r²SCAN+rVV10 with HSE06 band edges gives orthorhombic Cs2Se3(010) with a cubic Cu3NbSe4(100) overlayer a valence band lineup (film measured from the substrate) of -0.54 eV and a conduction band lineup (film measured from the substrate) of -0.03 eV. DFT-r2SCAN predicts that crystalline Ni on amorphous HfSiO4 with 7 O/nm² between them (remark: a learned potential made the glass; this method failed its lab check) has an effective metal work function of 6.490 eV.